DFT results

Formula; System; Method; Remark; Result
(Zn, Zr)-codoped w-AlN with Zn on 8.33% and Zr on 8.33% of cation sites; (0001) thin film, in-plane biaxial strain +1%, one Al₄₀Zn₄Zr₄N₄₈ quasirandom supercell, homogeneous ferroelectric switching along the path through the planar h-BN-like configuration; PBEsol; not checked against measurements; "switching barrier 257.3 meV per formula unit; energy of the reversed state relative to the start, with the dopants left in place -0.6 meV per formula unit; spontaneous polarization (half the charge switched along c) 118.6 μC/cm²"
Sn replacing Zn near the interface of an amorphous Al₂O₃ layer on amorphous InGaZn₄O₇; z = 1.4 Å into a-InGaZn₄O₇ (z = 0 at interface 2), bonding neighbors: 4 O; HSE06; one site in one model; "net spin moment (charge state +1) 1 μB; length of the Sn atom's shortest bond, to O (charge state +1) 2.024 Å; intrinsic atomic orbital (IAO) charge of the Sn atom (charge state +1) 1.42 e; largest Hirshfeld spin of one atom, on Sn (charge state +1) 0.34 μB"